{"formula": "C15H9Cl2NO3", "sg": "P-1", "xc": "HSE", "calculated band gap [eV]": 2.71}
{"formula": "ThTc2", "sg": "P63/mmc", "xc": "r²SCAN", "elastic constant (C11) [GPa]": 211, "elastic constant (C12) [GPa]": 206, "elastic constant (C13) [GPa]": 126, "elastic constant (C33) [GPa]": 216, "elastic constant (C44) [GPa]": 10.7}
{"formula": "Au3VSe4", "sg": "#215", "xc": "r2SCAN+rVV10", "electron effective mass [electron masses]": 2.60}
{"formula": "Cu4ZrS4", "sg": "#121", "xc": "r²SCAN", "electron density of states mass [m_e]": 1.7, "effective density of conduction states at 300 K [per cm³]": 5.5e+19, "distance to the next conduction band [eV]": 0.29, "hole mass [m_e]": 2.6, "hole density of states mass [m_e]": 7.5, "effective density of valence states at 300 K [per cm³]": 5.2e+20}
{"formula": "VIr8", "sg": "#139", "xc": "r²SCAN", "elastic constant (C11) [GPa]": 680, "elastic constant (C12) [GPa]": 150, "elastic constant (C13) [GPa]": 255, "elastic constant (C33) [GPa]": 584, "elastic constant (C44) [GPa]": 272, "elastic constant (C66) [GPa]": 181}
{"formula": "MnCo", "sg": "Imma", "xc": "r2SCAN + SOC", "magnetic anisotropy constant [MJ/m³]": 0.47, "magnetic anisotropy energy [meV per magnetic atom]": 0.036, "magnetic anisotropy field [T]": 0.48, "magnetic hardness parameter": 0.31, "bound on the energy product [kJ/m³]": 760, "spin magnetisation [T]": 2.48}
{"formula": "Ca4Y3ScTe8", "sg": "#166", "xc": "r2SCAN+rVV10", "volume [Å³ per atom]": 29.6}
{"formula": "RhPt4Zn5", "sg": "P4/mmm", "xc": "r²SCAN", "permittivity at 633 nm (ε1)": -6.1, "permittivity at 633 nm (ε2)": 16}
{"formula": "Ca2Pd2Ag", "sg": "Immm", "xc": "r²SCAN", "resistivity times mean free path along worst axis [×10⁻¹⁶ Ω m²]": 22.2}
{"formula": "MgRu4Sn6", "sg": "#121", "xc": "r²SCAN", "elastic constant (C11) [GPa]": 191, "elastic constant (C12) [GPa]": 88.7, "elastic constant (C13) [GPa]": 96.7, "elastic constant (C33) [GPa]": 153, "elastic constant (C44) [GPa]": 66.2, "elastic constant (C66) [GPa]": 38.8}
{"formula": "K2ErTmTe4", "sg": "#10", "xc": "r2SCAN+rVV10", "electrons per atom (filled shells, K 3p)": 6.0, "band centre from the valence band top (filled shells, K 3p) [eV]": -13.89, "electrons per atom (filled shells, Er 5d)": 1.8, "electrons per atom (filled shells, Tm 5d)": 1.8, "electrons per atom (filled shells, Te 5s)": 1.7, "band centre from the valence band top (filled shells, Te 5s) [eV]": -10.25}
{"formula": "LaNiZn2Al", "sg": "#44", "xc": "r²SCAN", "plasma frequency [eV]": 5.02, "rms Fermi velocity [×10⁵ m/s]": 4.92, "resistivity times mean free path [×10⁻¹⁶ Ω m²]": 10.2, "lowest plasma frequency [eV]": 3.96, "highest plasma frequency [eV]": 5.95, "resistivity times mean free path along best axis [×10⁻¹⁶ Ω m²]": 7.46}
{"formula": "C17H13NO", "sg": "#2", "xc": "HSE", "calculated least direct gap [eV]": 2.93, "calculated band gap with spin-orbit coupling [eV]": 2.92}
{"formula": "Ca2NiZn2", "sg": "C2/m", "xc": "r²SCAN", "states at the Fermi level [per eV per atom]": 0.62}
{"formula": "Hf3Pd2Zn3", "sg": "#189", "xc": "r²SCAN", "volume [Å³ per atom]": 17.8}
{"formula": "Y6FeSb2", "sg": "#189", "case": "121Sb Mössbauer spectrum", "xc": "r2SCAN+rVV10", "isomer shift against InSb (Sb) [mm/s]": 1.78, "quadrupole coupling (Sb) [mm/s]": 0.92, "field gradient Vzz (Sb) [×10²¹ V/m²]": -2.10, "field gradient's asymmetry (Sb)": 0.00}
{"formula": "La7Sn3", "sg": "#12", "xc": "r²SCAN", "interband ε2 (3 eV)": 13, "interband ε2 (5 eV)": 7.4}
{"formula": "Ni6GaSn", "sg": "#123", "xc": "r²SCAN", "plasma frequency [eV]": 2.30, "rms Fermi velocity [×10⁵ m/s]": 2.49, "resistivity times mean free path [×10⁻¹⁶ Ω m²]": 26.0, "lowest plasma frequency [eV]": 1.97, "highest plasma frequency [eV]": 2.45, "resistivity times mean free path along best axis [×10⁻¹⁶ Ω m²]": 21.9}
{"formula": "V3O2Te4", "sg": "C2/m", "xc": "r2SCAN+rVV10", "elastic constant (C11) [GPa]": 24.2, "elastic constant (C12) [GPa]": 13.2, "elastic constant (C13) [GPa]": 11.2, "elastic constant (C22) [GPa]": 141, "elastic constant (C23) [GPa]": 36.7, "elastic constant (C33) [GPa]": 70.9}
{"formula": "Y2IrCuC", "sg": "#123", "xc": "r²SCAN", "wavelength (dip in reflectance) [nm]": 580, "reflectance (dip in reflectance) [%]": 41}
{"formula": "YAgW2O8", "sg": "#12", "xc": "GW (G₀W₀@r2SCAN)", "calculated least direct gap [eV]": 4.98, "quasiparticle weight at valence top": 0.76, "quasiparticle weight at conduction bottom": 0.81, "calculated band gap with spin-orbit coupling [eV]": 4.78, "calculated least direct gap with spin-orbit coupling [eV]": 4.89}
{"formula": "SrRh6SiP3", "sg": "#187", "xc": "r²SCAN", "permittivity at 633 nm (ε1)": 4.9, "permittivity at 633 nm (ε2)": 22}
{"formula": "NbNi12Zn3", "sg": "#123", "xc": "r²SCAN", "states at the Fermi level per eV per atom of its element (Nb 4d)": 0.30, "states at the Fermi level per eV per atom of its element (Ni 3d)": 0.59, "states at the Fermi level per eV per atom of its element (Zn 3d)": 0.019}
{"formula": "Sr2Fe(CN)2", "sg": "#72", "xc": "r²SCAN", "bulk over shear modulus": 2.15, "longitudinal sound speed [km/s]": 5.99, "transverse sound speed [km/s]": 3.21, "mean sound speed [km/s]": 3.58, "Debye temperature [K]": 440, "minimum lattice thermal conductivity [W/(m K)]": 1.2}